Q: What does DFT (r2SCAN) give for a (10-10)-oriented Y$_{3}$CuAl$_{3}$Si$_{2}$ surface (P-62m, #189) (film thickness 11.9 Å)?
A: The theoretical band gap is 0.00 eV.

Task: estimate the DFT (r2SCAN) result for PdSi$_{3}$P$_{2}$ (P1, #1).
Answer: formation energy -0.29 eV per atom

Task: estimate the r2SCAN+D3(BJ) result for a sheet of CuV2F12 (P-1) (2 layers).
Answer: net magnetic moment 0.07 μB per atom

Task: estimate the r2SCAN+SOC result for a Sn$_\text{Pd}^{×}$ center (site 2 of 3) in Sr$_{2}$Pd$_{4}$Sn$_{3}$As (P-4m2, #115) (30-atom simulation cell).
Answer: density of states within about 0.4 eV of the Fermi level 0.435 states/eV per atom

Task: estimate the r2SCAN+D3(BJ) result for cesium lead tribromide (Cmcm, #63).
Answer: formation energy -1.68 eV per atom

Q: What does PBEsol+DMFT give for a C$_\text{S}$ center in 1T-vanadium disulfide (sublattice concentration 1/18)?
A: The largest lasting moment of a d shell in the paramagnet is 0.537 μB and the largest instantaneous moment of a d shell is 1.840 μB.

Q: What does hybrid DFT (HSE06) give for the (110) surface of Y4Ag3Zn (P4/mmm) (12.6 Å film)?
A: The work function is 3.35 eV.

Q: What does optB86b-vdW give for an Al$_\text{Si}$ center in Co$_{3}$Si$_{2}$ (P-3m1, #164) (sublattice concentration 1/12)?
A: The density of states within about 0.4 eV of the Fermi level is 0.580 states/eV per atom.